## bare GaAs(110), F atom (bonded to Ga of the surface) of the adsorbed product of the step WF6 → WF5* + F*, coverage 0.74 per nm²
r²SCAN+rVV10 results
remark: the product may have lower forms
bond length F-Ga (to the surface): 1.77 Å
height above the adsorbate-free surface's top heavy atom: 1.1 Å